Calculated properties

PBE+D3(BJ) predicts that a 2D slab of InSbTe3 in R3m, no. 160 (2 layers) has a mean distance to the nearest neighbour of 2.980 Å, a height between the outermost atoms of 16.92 Å and a mean spacing of the layers of 9.813 Å.